orthorhombic Fe3Ni3Pt2 (Pmmm) | r2SCAN | formation energy from the elements -0.24 eV atom⁻¹
hexagonal YCo4B (P6/mmm) | r2SCAN | formation energy from the elements -0.21 eV atom⁻¹
tetragonal Mn2Fe (I4/mmm) | r2SCAN | formation energy from the elements 0.05 eV atom⁻¹
monoclinic CuMg9O10 (C2/m) | r²SCAN+U | formation energy from the elements -2.80 eV atom⁻¹
hexagonal Ti5GaSn3 (P63/mcm) | r2SCAN | formation energy from the elements -0.49 eV atom⁻¹
Ti3Zn2Ga (Cmmm) | r2SCAN | formation energy from the elements -0.37 eV atom⁻¹
LiTaO2 (R3m) | r2SCAN | formation energy from the elements -2.57 eV atom⁻¹
Ti2AuN (P63/mmc) | r2SCAN | formation energy from the elements -1.22 eV atom⁻¹
tetragonal BeAl2SiN4 (I-42m) | r2SCAN | formation energy from the elements -1.47 eV atom⁻¹
tetragonal ordered CdW0.5Mo0.5O4 (I-4) | r2SCAN | formation energy from the elements -1.99 eV atom⁻¹
Y2Cl3 (C2/m) | r2SCAN | formation energy from the elements -2.17 eV atom⁻¹
cubic Fe7Pt (Im-3m) | r2SCAN | formation energy from the elements -0.12 eV atom⁻¹
β-MnO2 (P42/mnm) | PBEsol | formation energy from the elements -1.74 eV atom⁻¹ [expt.: formation enthalpy = -520 kJ/mol (pyrolusite, 298 K)]
orthorhombic Ba2ZnSb2 (Ibam) | HSEsol | formation energy from the elements -1.04 eV atom⁻¹
wolframite-type MgWO4 (P2/c) | r²SCAN+rVV10 | formation energy from the elements -2.70 eV atom⁻¹ [expt.: formation enthalpy = -366.3 kcal/mol (298 K)]
tetragonal MnFe4Al3 (P4/mmm) | r2SCAN | formation energy from the elements -0.14 eV atom⁻¹